Calculated properties

At the DFT (r2SCAN) level, Mg on B's site next to interstitial H in BN (F-43m) (charge -2, Cs symmetry, atom: the defect's H, with 1 B and 1 Mg as neighbours) shows a B-H-Mg angle of 110 degrees. At the rev-vdW-DF2 level, the reaction Al(N(CH3)2)I2* → AlI2* + N(CH3)2* on Al/Cu-terminated η2-CuAl(001) (axes b < c < a) (remark: the saddle has no imaginary mode on a rigid slab) shows a r(Al···N) of the scissile bond in the transition structure of 3.80 Å, a Bader charge on the adsorbate in the transition state (net) of -0.86 e and a zero-point energy correction to the forward activation energy of -0.08 eV. At the DD-PBE0 on HSE06 geometries level, Ti on Hf's site next to a vacancy of O in HfSiO4 (I41/amd) (charge -2, spin 1, about Cs symmetry, nucleus: O with 1 Si at 1.69 Å and 2 Hf at 2.14 to 2.22 Å, 3.97 Å from the atom with the most spin) shows an a_iso(¹⁷O) of 3.94 MHz, a uniaxial hyperfine constant b of the oxygen-17 nucleus (A∥ = a + 2b) of -0.19 MHz, an e²qQ/h for ¹⁷O of -2.67 MHz and a net spin within the atom's Voronoi cell of -0.002 electrons. According to r²SCAN+rVV10//rev-vdW-DF2, SiHCl₃* → SiHCl₂* + Cl* on Ni/Si-terminated NiSi(111) with 8.6 preadsorbed CO per nm² (periodic surface cell of 1.16 square nanometres) (remark: the same calculation in rev-vdW-DF2 missed its lab check on clean surfaces' barriers; the surface itself rearranges; the barrier may be too high, as the path starts above the reactants' lowest state; the layer rearranges into a higher form than its reference, and a lower one may exist; further bonds break past the saddle) has an Ea from the adsorbed reactant of 2.68 eV.